Calculated properties

At the HSE06-D3(BJ)//r2SCAN+rVV10 with a ωB97M-V cluster correction level, the etch step (*O)Si(OH)3 + HF(g) → *OH + SiF(OH)3(g) (HF breaking the last Si-O back bond; once the site has reacted with 1 H2O) on α-quartz SiO₂(0001) with a geminal silanol density of 9.7 nm⁻² (cell area 1.44 nm²) (remark: not checked against measurements) shows an energy of adsorption before reaction (negative = favourable) of -0.27 eV, a ΔE (separated reactants → separated products) of 0.41 eV, a reaction energy before product desorption (relative to isolated reactants) of -0.77 eV and an E_des of the gaseous product of 1.18 eV. At the RPBE//r2SCAN+rVV10 level, the etch step (*Ge)2GeCl2 + HCl(g) → (*Ge)GeCl3 + *GeH (HCl breaking the Ge-Ge back bond; once the site has reacted with 1 Cl2) on (100)-(2×1) Si₀.₅Ge₀.₅ with one Cl on each dimer atom (at a site where one Ge atom starts bonded to Cl at 2.14, Cl at 2.25, Ge at 2.43, Ge at 2.53 Å, 1.22 nm² cell) (remark: not checked against measurements; includes the strain of a crowded layer; one random arrangement of the alloy) shows an adsorption energy of the reactant in the initial state, negative when bound of -0.14 eV and an energy of reaction, separated reactants to product of -0.02 eV. At the HSE06-D3(BJ)//r2SCAN+rVV10 level, the reaction GeH3C4H9(g) → GeH2C4H9* + H* (dissociative adsorption) at the two atoms of one dimer (bare Si and bare Si) on 2×1-reconstructed clean Si(001) (2.36 nm² supercell) (remark: not checked against measurements) shows a ΔE_ads before reaction (negative if bound) of -1.01 eV and a product energy referenced to the separated reactants of -2.84 eV. At the HSE06-D3(BJ)//r2SCAN+rVV10 level, the etch step *Zr + *OH + HCl(g) → *Zr-Cl + H2O(g) (HCl turning OH into H2O) on hydroxylated monoclinic ZrO2(001), with 7.5 bridging OH per nm² (cell area 1.07 nm²) (remark: not checked against measurements) shows an energy of adsorption before reaction (negative = favourable) of -0.41 eV, a ΔE (separated reactants → separated products) of 0.08 eV, a reaction energy ΔE at the most favourable site found (isolated reactants to isolated products) of -0.11 eV and a reaction energy before product desorption (relative to isolated reactants) of -0.99 eV. According to r2SCAN+rVV10, the reaction Al(CH3)3(g) → Al(CH3)2* + CH3* (dissociative adsorption) at two neighbouring atoms of a step's edge (bare Si and bare Si) on otherwise H-terminated 4H-SiC(0001̄) with bilayer steps (2.62 nm² supercell) (remark: not checked against measurements; a structure isn't fully relaxed; its electronic state is in doubt) has a ΔE_ads before reaction (negative if bound) of -1.52 eV and a product energy referenced to the separated reactants of -2.92 eV. At the r2SCAN+rVV10 level, the etch step (*N)2(*NH)SiF + H2(g) → (*N)2SiHF···*NH2 (H2 adding across the Si-N back bond (to *NH)) on β-phase Si₃N₄(0001) with mixed surface termination, 6.0 NH₂ plus 6.0 NH per nm² (1.50 nm² supercell) (remark: not checked against measurements) shows an adsorption energy of the reactant in the initial state, negative when bound of -0.03 eV and an energy of reaction, separated reactants to product of 1.73 eV. According to rev-vdW-DF2//r2SCAN+rVV10, the reaction GaH(g) + H* → GaH2* (insertion in a surface bond) at a surface N atom on GaN(0001̄):H (3/4 ML H, 1.05 nm² supercell) (remark: not checked against measurements) has a ΔE_ads before reaction (negative if bound) of -1.33 eV and a product energy referenced to the separated reactants of -1.36 eV. According to HSE06-D3(BJ)//r2SCAN+rVV10, the reaction SiH2Cl2(g) + H* → SiHCl2* + H2(g) (exchange with a surface group; the two bonds swap partners) at a surface Ge atom on H-covered Ge(001)-2×1 (2.56 nm² cell) (remark: not checked against measurements) has a ΔE_ads before reaction (negative if bound) of -0.39 eV, a ΔE_rxn from the separated reactants to the separated products of -0.59 eV, an energy of the adsorbed products relative to the separated reactants, before desorption of -0.68 eV and a ΔE_des of the gaseous product of 0.10 eV.